compound  case  method  remark  result
thermal atomic layer deposition of molybdenum on Mo(110) from alternating pulses of CpMo(CO)3H and HCHO  doses: 10 Pa for 2 s then 100 Pa for 10 s, with 5 s purges  a mean-field microkinetic model on rev-vdW-DF2 (worse than guessing on published processes)  this model missed its lab check; the model has no sink for the precursor's carbon, so any that stays limits growth; saturation is unsure, as dense layers rebuild the surface; no growth of Mo, with solid C favoured; that may be false, as this functional puts deposition too far uphill  net Mo gain per ALD cycle at a substrate temperature of 100 °C 0.00 atoms/nm²; net Mo gain per ALD cycle at a substrate temperature of 200 °C 0.00 atoms/nm²; net Mo gain per ALD cycle at a substrate temperature of 300 °C 0.00 atoms/nm²
Mo$_3$Si thermal ALD with alternating MoOCl$_4$ and SiH$_2$I$_2$ pulses, MoOCl$_4$ first, on Si-terminated Mo$_3$Si(110)  doses: 10 Pa for 2 s then 100 Pa for 10 s, with 5 s purges  a mean-field microkinetic model on RPBE//rev-vdW-DF2 (worse than guessing on published processes)  this model missed its lab check; some by-products' volatility is assumed; saturation is unsure, as dense layers rebuild the surface; etching, with solid SiO2 favoured; that may be false, as this functional puts deposition too far uphill; the amount may depend on the film's assumed reach; the cycles swing, perhaps falsely, and their mean is taken; etching may be this functional's error  net Mo gain per ALD cycle at a substrate temperature of 100 °C -0.39 atoms/nm²; net Si gain per ALD cycle at a substrate temperature of 100 °C -0.012 atoms/nm²
thermal atomic layer deposition of MoSi$_2$ from MoCl$_4$ followed by Si$_2$H$_6$ on the Si-terminated (112) surface of tetragonal MoSi$_2$  doses: 10 Pa for 2 s then 100 Pa for 10 s, with 5 s purges  a mean-field microkinetic model on optB88-vdW//rev-vdW-DF2 (worse than guessing on published processes)  this model missed its lab check; some by-products' volatility is assumed; saturation is unsure, as dense layers rebuild the surface; self-limited growth; the amount may depend on the film's assumed reach  net Mo gain per ALD cycle at a substrate temperature of 300 °C 4.7 atoms/nm²; net Si gain per ALD cycle at a substrate temperature of 300 °C 8.4 atoms/nm²; net Mo gain per ALD cycle at a substrate temperature of 400 °C 10 atoms/nm²; net Si gain per ALD cycle at a substrate temperature of 400 °C 21 atoms/nm²